Calculated properties

Calculations on Li2CdSiS3Te (Cm, #8) with r²SCAN+D3(BJ) (remark: doubtful: it includes the strain energy of another functional's geometry) yield a formation energy of -1.02 eV/atom. With PET-OMat-S (machine-learned potential), we obtain for Ti2W2C3 (Imm2, #44) a shear modulus (Hill average) of 154.7 GPa, a Young's modulus (Hill average) of 389.6 GPa, a Poisson's ratio (Hill average) of 0.259, a longitudinal speed of sound in a polycrystal of 6.772 km/s, a transverse speed of sound in a polycrystal of 3.862 km/s and an elastic Debye temperature of 567.4 K. With LDA, we obtain for RbAsS2 (Cc) (+1% biaxial strain in the (010) plane) a volume of 29.4 Å³/atom. With PBEsol, we obtain for Sc2Zr2CoNiZn2 (I4mm, #107) a volume of 16.6 Å³/atom. With LDA, we obtain for HfTaNbIr (F-43m) a theoretical band gap of 0.00 eV. Calculations on Fe2Pd3Cu (P4/mmm, #123) with r2SCAN yield a net magnetic moment of 1.21 μB/atom. Calculations on MoSi2-type Zr2Pd (I4/mmm) (+4.5% shear strain between [110] and [001]) with EAM (force field) yield an energy relative to the unstrained cell of 8.603 meV/atom and a shear stress of 2.918 GPa. With PBEsol, we obtain for Nb4Ni (C2/m, #12) (remark: without LO-TO splitting) a highest zone-center phonon frequency of 230 cm-1.